Calculated properties

Pb7GaSn in No. 149 by DFT (PBEsol) (remark: doubtful) => formation energy referenced to the P-31m phases of Pb7Sn2 and Pb7Ga2 -9.614 meV atom⁻¹